Computed values

amorphous In-Ga-Zn oxide (In:Ga:Zn = 2:1:1), In atom (bonded to 6 O; 2.99 Å from the defect) at interstitial H (charge +1; as a hydroxyl; nearest metals In at 2.4 Å, In at 2.5 Å, Ga at 2.6 Å, In at 2.8 Å and In at 3.0 Å) by r2SCAN (remark: such values missed their lab check, which had only other elements; a learned potential made the glass) => QCC C_Q for In-115 -176 MHz, quadrupole asymmetry parameter η 0.60
(023) twin boundary in C54-phase TiSi₂, a shortest, c longest by PBEsol (remark: not checked against measurements) => separation work 3.04 J/m2
TiAl₃ (#139), boron at an interstitial site, in 1 bar B₂H₆ + 1 bar H₂, provided no compound precipitates by RPBE on rescaled r²SCAN geometries (remark: not checked against measurements; beyond the dilute limit, so only a formal value) => log10 of the equilibrium concentration of dissolved B in atoms per host atom at 400 °C -1.7, log10 of the equilibrium concentration of dissolved B in atoms per host atom at 800 °C 1.0
methylated amorphous SiO₂ with 2.8 Si-CH₃/nm² and 1.4 OH/nm² (model of SiOCH), reaction O-H* + Ru(EtCp)(dmpd) → O-Ru(EtCp)* + Hdmpd (Ru(EtCp)(dmpd) = (2,4-dimethylpentadienyl)(ethylcyclopentadienyl)ruthenium) at a full inhibitor layer of butylphosphonic acid (bound by BuPO3H2 + OH* → PC4H10O3* + H2O; 0.7 per nm²), 1.45 nm² slab cell, gas phase at 10 Pa by transition-state theory on ωB97M-V//r²SCAN+rVV10 (remark: not checked against measurements; from a constrained structure, not a true saddle; one patch of a glass that a learned potential made; the slab may have a lower form; the top may be a constrained point on the way into the layer; with estimated vibrations) => log10 of the surface reaction rate constant relative to the adsorbed state, k in s⁻¹, T = 250 °C -7.6
adsorbed Al(N(CH₃)₂) fragment on the mixed Al–Rh-terminated (110) facet of RhAl by optB88-vdW//rev-vdW-DF2 (remark: the same calculation in rev-vdW-DF2 missed its lab check) => reaction energy to form it from solid aluminum and gaseous CH₄, NH₃ and H₂ -0.20 eV
Pca21-phase Hf₀.₅Zr₀.₅O₂ with tin on 6.25% of its cation sites and charge-uncompensated vacancies on 1.56% of its O sites, zero pressure, one Hf₁₅Zr₁₅Sn₂O₆₃ SQS by r2SCAN (remark: not checked against measurements) => average clamped static dielectric constant 24.2, ⟨ε∞⟩ 4.95, κ along the long axis a (static, fixed strain) 20.7, ε22(0), electronic plus ionic, at fixed strain 25.6, κ along the polar axis c (static, fixed strain) 26.1
the reaction Al(CH3CH(CH2)CH3)(CH2CHCH2)* → Al(CH3CH(CH2)CH3)* + CH2CHCH2* on Al/Ir-terminated IrAl(110) by r²SCAN+rVV10//rev-vdW-DF2 (remark: this method puts whole depositions too far uphill) => reaction energy for separately adsorbed reactants and products -0.55 eV
gaseous n-C3F7OCF=CF2, name: perfluoro(propyl vinyl ether) by PBE0-D3(BJ)//ωB97X-D3(BJ) (remark: this method's mean absolute error is over its lab check's limit) => adiabatic electron affinity 0.41 eV
diamond cubic Si (#227), germanium substitutional neighboring iron at an interstitial site, charge +1, spin 3/2, about Cs symmetry, nucleus: Si with 3 Si at 2.35 Å and 1 Ge at 2.39 Å, 4.62 Å from the atom with the most spin by PBEsol on HSE06 geometries => Voronoi spin population of the atom 0.010 electrons
F⁻ formation from gaseous MnF₄ by electron-induced ion-pair dissociation, leaving MnF₃⁺ by ωB97M-V//ωB97X-D3(BJ) (remark: not checked against measurements) => 0 K thermochemical limit for the reaction 10.85 eV
aqueous species Ni(NO₃)₃(H₂O)₃⁻, octahedral, triplet, ligand bound by 3 O; ligand, in any protonation state: nitrate by ωB97M-V/SMD//B3LYP-D4 with no outer waters => lowest Wiberg bond order from Ni to the ligand's O 0.16, highest Wiberg bond order from Ni to the ligand's O 0.17, Ni–O(water) Wiberg bond order 0.17
gas-phase dissociative ionization e⁻ + MoCl5(NHMe2) → MoCl4(NHMe2)⁺ + Cl + 2 e⁻ by r²SCAN-D4//ωB97X-D3(BJ) (remark: not checked against measurements) => 0 K thermochemical limit for the reaction 9.97 eV
alpha-Al₂O₃ (#167), substitutional strontium impurity at the aluminum site, using elemental reference phases for the atomic chemical potentials by HSE06 (remark: a lower state may be missing; not checked against measurements) => formation energy with the Fermi level at midgap 4.58 eV, favoured charge state with the Fermi energy at the middle of the band gap -1 e, formation energy (charge +1, Fermi level at VBM) 6.30 eV, formation energy (charge 0, Fermi level at VBM) 7.36 eV, formation energy (charge -1, Fermi level at VBM) 8.63 eV
(0001) surface of β-Si₃N₄ with 6.0 OH and 6.0 NH groups per square nanometre, reaction N-H* + MoOF4 → N-MoOF3* + HF, 1.50 nm² slab cell, gas phase at 10 Pa by transition-state theory on HSE06-D3(BJ)//r²SCAN+rVV10 (remark: r2SCAN+rVV10 missed its lab check on sticking probabilities; a lower path may exist; includes a surface proton's move; the slab has a lower form; with estimated vibrations) => log10 of the surface reaction rate constant relative to the adsorbed state, k in s⁻¹, T = 250 °C -10.3
aqueous oxidation of the Si-B bond of Si(OH)3-BH3⁻ (a cluster model of boron-doped silicon) by H2O2, +3 explicit H2O, 1 M etchant, 1-step oxidation by r²SCAN-D4/SMD//B3LYP-D4 (remark: this method missed its lab check) => Gibbs energy change ΔG for forming the prereaction complex from the separated reactants at 25 °C 9.0 kJ mol⁻¹, Gibbs energy of the transition state relative to the separated reactants (Si-O forms, B-O forms, Si-B breaks, O-O breaks and H transfer, 25 °C) 71.6 kJ/mol, free energy of the product complex with respect to the isolated reactants at 25 °C -481.3 kJ mol⁻¹
O interstitial near the amorphous Al₂O₃/amorphous InGaZnO₄ interface, 0.8 Å into the amorphous InGaZnO4 from interface 1, bonded to 1 O at charge +2, bonded to 1 Al + 1 Ga + 1 Zn at charge -2, Fermi level at the VBM of amorphous InGaZnO4, against O2 molecules by HISS (remark: one site in one model; not checked against measurements) => formation energy (q = +2) -2.67 eV, formation energy (q = +1) -1.14 eV, formation energy (q = 0) 0.87 eV
O-vacancy defect near the interface of an amorphous HfO₂ film on amorphous Al₂O₃, 3.0 Å into the amorphous HfO₂ from interface 2, site bonded to 2 Hf, EF at the VBM of amorphous HfO₂, vs. O₂ molecules by r2SCAN (remark: one site in one model; not checked against measurements) => formation energy (q = +1) 3.48 eV, formation energy (q = 0) 6.96 eV
the reaction MoI4* + Si* → MoI3* + SiI* on Si-terminated Mo5Si3(110) by rev-vdW-DF2 (remark: this method puts whole depositions too far uphill) => reaction energy for separately adsorbed reactants and products -1.96 eV
MgO (#225), nickel at an interstitial site, uncharged by r²SCAN + T-matrix and Boltzmann transport (remark: this method missed its lab check; rough, as an atom is too loosely held to be harmonic) => κph (T = 300 K, n_def = 1 × 10¹⁷ cm⁻³) 53.7 W m⁻¹ K⁻¹, lattice thermal conductivity at 300 K for a defect concentration of 1 × 10¹⁸ cm⁻³ 53.2 W m⁻¹ K⁻¹, lattice heat conductivity for 1 × 10¹⁹ defects per cubic centimeter at 300 K 49.3 W m⁻¹ K⁻¹, phononic thermal conductivity at 300 K with 1 × 10²⁰ defects per cubic centimeter 31.2 W m⁻¹ K⁻¹, 300 K lattice thermal conductivity at a defect density of 1E21 cm-3 9.62 W m⁻¹ K⁻¹
entrance-channel complex for gas-phase formation of Al(SiF₃)F₂ from AlF₃ and SiF₂ by insertion, spin multiplicity 1 by r²SCAN-D4//ωB97X-D3(BJ) (remark: not checked against measurements) => ΔH_298 with respect to the isolated reactants -52.3 kJ mol⁻¹
Cu (#225), B-C interstitial pair, pair at 4.35 Å in a cell of 108 lattice sites, no bridging host atoms, 6 Cu in the first shell of B, 6 in that of C by r2SCAN (remark: not checked against measurements; the lone B has another site of nearly the same energy) => E_bind (> 0 attractive, < 0 repulsive) 0.044 eV
amorphous InGaZnO4 of low density (5.24 g/cm³), O atom (bonded to 1 In, 1 Ga and 1 Zn; 3.92 Å from the defect) at interstitial H (charge +1; as a hydroxyl; nearest metals Zn at 2.4 Å, In at 2.5 Å, In at 2.7 Å, In at 2.7 Å and Zn at 3.6 Å) by HSE06 on r²SCAN geometries (remark: such values missed their lab check; a learned potential made the glass) => C_Q(¹⁷O) 5.02 MHz
anatase TiO2 with 1 Ca for Ti and 2 F for O in 16 formula units, lowest arrangement found, stress-free, space group P-4m2, the ideal anatase cell's axes a ≤ b, single domain at 0 K and fixed strain by r²SCAN+rVV10 with PBEsol's Born charges and ε∞ (remark: this method missed its lab check) => ⟨εs⟩ 40.5, static k-value in the a direction 48.5, static permittivity in the b direction 48.5, c-axis static dielectric constant 24.6
dissociative electron attachment to gas-phase Si(SiH₃)Cl₂ yielding Cl⁻ and Si(SiH₃)Cl by r²SCAN-D4//ωB97X-D3(BJ) (remark: not checked against measurements) => 0 K thermochemical limit for the reaction 0.30 eV